BiSb₃I₁₂ [R3, no. 146] was studied in AM05, where its orientationally averaged effective hole mass (harmonic average) equals 1.533 m_0.

Within DFT (PBE), Zr2MoWO10 [Cm] is found to have an orientationally averaged effective hole mass (harmonic average) of 1.858 m_0.

ordered Sc₀.₆Al₀.₂In₀.₂N [Cm, no. 8] was studied in DFT (r2SCAN), where its orientationally averaged effective hole mass (harmonic average) equals 0.514 m_0 and its ΔH_mix relative to Sc₃In₂N₅ (C2/m) and Sc₃Al₂N₅ (C2/m) equals 22.47 meV atom⁻¹.

An isolated sheet of Sn₃S₂Se₄ [Cm, no. 8] (1 layer) was studied in r2SCAN+rVV10, where its orientationally averaged effective hole mass (harmonic average) equals 0.426 m_0.

Within DFT-LDA, an isolated sheet of γ-InSe [R3m, no. 160] (2 layers) (remark: doubtful) is found to have an orientationally averaged effective hole mass (harmonic average) of 2.209 m_0.

K₃AgCrSeO₈ [P3m1, no. 156] was studied in DFT (PBE) (remark: doubtful), where its orientationally averaged effective hole mass (harmonic average) equals 7.764 m_0.

ZrGeSi₄N₈ [Pm, no. 6] was studied in DFT (PBE), where its orientationally averaged effective hole mass (harmonic average) equals 1.230 m_0.

AlIn₂Ga₉Se₁₂ [P31m, no. 157] was studied in PBE+D3(BJ), where its orientationally averaged effective hole mass (harmonic average) equals 0.233 m_0 and its ΔH_mix relative to InGa₃Se₄ (P3m1) and AlGa₃Se₄ (P3m1) equals -5.041 meV atom⁻¹.

TiNiSi [F-43m] was studied in DFT (PBEsol), where its orientationally averaged effective hole mass (harmonic average) equals 1.127 m_0, its Voigt–Reuss–Hill shear modulus equals 100.5 GPa, its Hill Young's modulus EH equals 252.1 GPa, its elastic stiffness constant C11 equals 289.2 GPa and its elastic stiffness constant C12 equals 112.0 GPa.

Within DFT (PBE), Zr₃Si₂GeN₈ [C2, no. 5] (remark: doubtful) is found to have an orientationally averaged effective hole mass (harmonic average) of 1.590 m_0.

CsRbCaZnBr₆ [F-43m, no. 216] was studied in PBEsol+U (remark: doubtful), where its orientationally averaged effective hole mass (harmonic average) equals 1.217 m_0.

Within DFT (PBE), ordered Ge₀.₇Si₀.₃ [Imm2, no. 44] is found to have an orientationally averaged effective hole mass (harmonic average) of 0.077 m_0.

Ba₃TiMoO₈ [R3m, no. 160] was studied in DFT (PBEsol) (remark: doubtful), where its orientationally averaged effective hole mass (harmonic average) equals 5.334 m_0.

YLuSi₂O₇ [C2, no. 5] was studied in DFT (PBE), where its orientationally averaged effective hole mass (harmonic average) equals 2.646 m_0 and its ΔH_mix relative to Lu₂Si₂O₇ (C2/m) and Y₂Si₂O₇ (C2/m) equals -0.309 meV atom⁻¹.

half-Heusler LiZnAs [F-43m, no. 216] was studied in SCAN, where its orientationally averaged effective hole mass (harmonic average) equals 0.153 m_0.

Within DFT (PBE), ordered Na₀.₅Li₀.₅TaO₃ [R3, no. 146] is found to have an orientationally averaged effective hole mass (harmonic average) of 2.785 m_0, a Voigt–Reuss–Hill shear modulus of 75.31 GPa, a Hill Young's modulus EH of 184.1 GPa, an elastic stiffness constant C11 of 216.6 GPa, an elastic stiffness constant C12 of 43.21 GPa and an elastic stiffness constant C13 of 62.12 GPa.